Computed values

chemisorbed oxygen on Rh/Ta(110) capped with one monolayer of Ta (-2% strain) by the mean of r²SCAN and BEEF-vdW → O adsorption energy from 1/2 to 1 ML -4.01 eV, energy of swapping the top two layers under oxygen 1.1 eV/atom
B dopant occupying Si site 1 in plane 1 of an amorphous Ti$_{0.50}$Si$_{0.50}$ contact to Si (2 Ti and 4 Si nearest neighbors, sample 16) by r²SCAN → volume added by the dopant -7.20 Å³, energy left once the dopant is taken out -0.00016 eV, volume change left once the dopant is taken out, in size 0.19 Å³
sample 1 of the contact of amorphous Ti$_{0.50}$Si$_{0.50}$ on silicon with Si replaced by Sb at plane 2, site 1 (4 Si neighbours) by r²SCAN (VASP, relaxed, k points: 4, spin orbit: False) → segregation energy from the bulk -0.65 eV, shift of the electron barrier -0.037 eV, volume added by the dopant 10.5 Å³
phosphorus substituted for silicon at site 1 (next to 1 Ge and 3 Si) in atomic plane 3 of wide sample 10 of an amorphous Ti$_{0.50}$(Si,Ge)0.50 contact on Si$_{0.5}$Ge$_{0.5}$ by r²SCAN (VASP, unrelaxed) → segregation energy from the bulk -0.72 eV, shift of the electron barrier -0.341 eV
a (10-11) grain boundary in Ru with N in hole 2 and C in hole 3 by LDA (VASP, on a learned potential's structure, mesh ang: 32) → segregation energy per defect -0.59 eV, boundary energy -0.82 J/m²
atom of phosphorus inserted among 1 Ti and 4 Si neighbours in a void of the amorphous Ti$_{0.50}$Si$_{0.50}$ contact film on Si (sample no. 1, site no. 2) by r²SCAN → volume added by the dopant 9.98 Å³, energy left once the dopant is taken out 0.00064 eV, volume change left once the dopant is taken out, in size 0.026 Å³
Si hopping along Si⁰-Si²⁺-O at a Si(001)/SiO2 interface, model A (entry 7: Si-Si 2.40 Å, Si-O-Si 136°) by HSE06 (CP2K, on relaxed structures, arrangements: 3) → formation energy relative to the atom in crystalline Si 3.30 eV
selenium substituted for silicon at site 3 (next to 2 Ge and 2 Si) in atomic plane 4 of wide sample 3 of an amorphous Ti$_{0.50}$(Si,Ge)0.50 contact on Si$_{0.5}$Ge$_{0.5}$ by HSE06 + SOC → segregation energy from the bulk -1.30 eV, shift of the electron barrier -0.520 eV
As dopant occupying Si site 4 in plane 2 of an amorphous Ti$_{0.50}$Si$_{0.50}$ contact to Si (1 Ti and 4 Si nearest neighbors, sample 15) by r²SCAN → volume added by the dopant 3.68 Å³, energy left once the dopant is taken out 0.0010 eV, volume change left once the dopant is taken out, in size 0.34 Å³
(31$\bar{4}$0) grain boundary in ruthenium with sulfur occupying interstitial position 1 by r²SCAN → segregation energy per defect -2.56 eV, excess volume 0.537 Å
Σ13(134) Mo grain boundary with a vacant tight Mo site, co-doped with O in interstitial position 3 and C on the open Mo site by PET-MAD (a learned potential, grain ang: 13, relaxed ang: 9) → segregation energy per defect -1.40 eV, boundary energy 0.75 J/m², excess volume 1.14 Å
(10$\bar{1}$2) grain boundary in ruthenium with oxygen occupying interstitial position 3 by r²SCAN → segregation energy per defect -1.00 eV, excess volume 0.604 Å
O-doped Cu Σ5(210) grain boundary (interstitial site 2, 2× cell) by HSE06 (our DFT code, on a learned potential's structure, coarse mesh) → segregation energy per defect -0.98 eV, boundary energy 0.31 J/m²
Si⁰–Si¹⁺–O diffusion pathway of As in the thick Si(001)/SiO$_2$ interface model G (entry 22: Si–Si distance 2.34 Å, Si–O–Si angle 137°) by HSE06 → energy change in the hop 2.24 eV
Σ19(331) boundary in copper with the atom at its small-volume site removed (2-fold cell) by r²SCAN → excess volume 0.317 Å, specific resistance 0.261 fΩ m²
gallium substituted for silicon at site 1 (next to 2 Ge and 2 Si) in atomic plane 2 of wide sample 7 of an amorphous Ti$_{0.50}$(Si,Ge)0.50 contact on Si$_{0.5}$Ge$_{0.5}$ by HSE06 + SOC → segregation energy from the bulk -0.81 eV, shift of the electron barrier 0.129 eV